{"formula": "AsIrLa", "sg": "I4_1md", "case": "r2SCAN structure", "xc": "HSE06 hybrid DFT", "resistivity–mean free path product for transport along a, constant-λ approximation [×10⁻¹⁶ Ω m²]": 19.1, "c-axis ρ₀λ figure of merit in the constant-mean-free-path approximation [×10⁻¹⁶ Ω m²]": 31.5, "product of bulk resistivity and electron mean free path ρ_0λ (constant λ, conductivity averaged over directions) [×10⁻¹⁶ Ω m²]": 22.0}
{"formula": "alpha-quartz O2Si", "sg": "P3_221", "case": "Mg–H complex (Mg_Si–H_i), charge -1, atom: O with 1 Si at 1.56 Å and 1 Mg at 1.84 Å, 1.8 Å from the defect", "xc": "HSE06 ΔSCF on r²SCAN geometries", "remark": "such values missed their lab check", "O 1s core-level shift (CLS) referenced to the ideal bulk crystal [eV]": -3.29}
{"formula": "surface step AlH3(N(CH3)3)* → AlH2(N(CH3)3)* + H* on the Al-terminated Al3Ti(110) surface", "xc": "harmonic transition-state theory on rev-vdW-DF2", "remark": "this method missed its lab check on barriers", "200 °C forward rate constant, log10(k/s⁻¹)": 13.0, "300 °C forward rate constant, log10(k/s⁻¹)": 13.0, "400 °C forward rate constant, log10(k/s⁻¹)": 13.1, "log10(k_rev/s⁻¹) at 300 °C, per site at unit coverages": 11.4, "log10 of the reactive sticking probability at 300 °C": 0.0}
{"formula": "a-In–Ga–Zn–O with cation ratio In:Ga:Zn = 1:1:2", "case": "36 Zn atoms, defect-free, quenched sample 4", "xc": "r2SCAN meta-GGA", "remark": "not checked against measurements; a learned potential made the glass", "σ of the initial-state Zn 1s CLS over atoms [eV]": 0.32, "most negative Zn 1s core-level binding-energy shift from the average (initial-state approximation) [eV]": -0.58, "ΔBE_max(Zn 1s) (initial-state approximation, referenced to the site average) [eV]": 0.86}
{"formula": "a-In–Ga–Zn–O with cation ratio In:Ga:Zn = 5:1:6", "case": "O atom (bonded to 1 In and 3 Zn at 1.96 to 2.15 Å), defect-free, quenched sample 4", "xc": "HSE06 on r²SCAN geometries", "remark": "such values missed their lab check; a learned potential made the glass", "nuclear quadrupole coupling constant C_Q of ¹⁷O [MHz]": -2.59}
{"formula": "gas-phase dissociation Si(nPr)Cl2 → Si(nPr)Cl + Cl", "xc": "PBE0-D3(BJ)//ωB97X-D3(BJ)", "remark": "not checked against measurements", "BDE(0 K) [eV]": 3.57}
{"formula": "bixbyite In2O3", "sg": "Ia-3", "case": "B on O's site", "xc": "HSE06 hybrid DFT", "remark": "may be too deep; a charge may not be stable; the host's gap may be too narrow; a less sure level", "ε(4+/3+) − E_v [eV]": 1.87, "E_c − ε(4+/3+) [eV]": 0.74}
{"formula": "hexagonal La2O3", "sg": "P-3m1", "case": "Ni on the La site", "xc": "r²SCAN with HSE06 band edges", "remark": "a further charge may be stable; this method missed its lab check", "lower end of the stable charge-state range [e]": -3}
{"formula": "a-Ta2O5 (4.7 OH/nm²)", "case": "reaction O-H* + Ru(EtCp)2 → O-Ru(EtCp)* + EtCpH (Ru(EtCp)2 = bis(ethylcyclopentadienyl)ruthenium) at a full inhibitor layer of trimethoxy(propyl)silane (bound by Si(nPr)(OMe)3 + H* → SiC5H13O2* + CH4O; 1.6 per nm²), less one molecule per cell,, 1.27 nm² cell", "xc": "HSE06-D3(BJ)//r²SCAN+rVV10", "remark": "not checked against measurements; one patch of a glass that a learned potential made; the slab has a lower form", "reaction energy from the separated reactants to the adsorbed products [eV]": -0.33, "reaction energy between isolated reactants and isolated products [eV]": 1.54}
{"formula": "monoclinic O2Zr", "sg": "P2_1/c", "case": "Cr on the Zr site", "xc": "r²SCAN with HSE06 band edges", "remark": "less sure for a partly filled d or f shell; the host's gap may be too narrow; this method missed its lab check", "ε(2+/1+) − E_v [eV]": 0.99, "E_c − ε(2+/1+) [eV]": 4.22, "ε(1+/0) − E_v [eV]": 1.32, "E_c − ε(1+/0) [eV]": 3.88, "ε(0/1−) − E_v [eV]": 1.92, "E_c − ε(0/1−) [eV]": 3.29}
{"formula": "neutral hydrolysis of the Si–O bond in the Sn silicate model cluster Si(OH)3-OSn(OH)3 in water", "case": "3 further explicit waters, in pure water, associative path", "xc": "r²SCAN-D4/SMD//B3LYP-D4", "remark": "this method missed its lab check; the metal has fewer neighbors than in many solids, so may react far more easily than its film; the metal may hold too few waters; forms with a further bridge, which can be much lower, were left out", "Gibbs free energy of activation ΔG‡ at 25 °C for the greatest climb from the reactants or any previously reached minimum [kJ/mol]": 61.3, "log10(k_Eyring/s⁻¹) per bond at 25 °C in pure water": 2.1}
{"formula": "am-Ga2O3", "case": "Ga atom (bonded to 5 O; 3.50 Å from the defect) at an O vacancy (charge +2; the missing O was bonded to 3 Ga; nearest metals Ga at 2.3 Å, Ga at 2.4 Å, Ga at 2.7 Å, Ga at 3.0 Å and Ga at 3.3 Å)", "xc": "LAK on r²SCAN geometries", "remark": "such values missed their lab check; a learned potential made the glass", "quadrupole interaction constant C_Q of the ⁷¹Ga nucleus [MHz]": -16.8}